Calculated properties

Q: What does ωB97X-D3(BJ) give for gaseous ScCl3(PMe3)⁻ (doublet, anion of: trichloro(trimethylphosphine)scandium)?
A: The largest Cl-Sc-P angle is 138 degrees.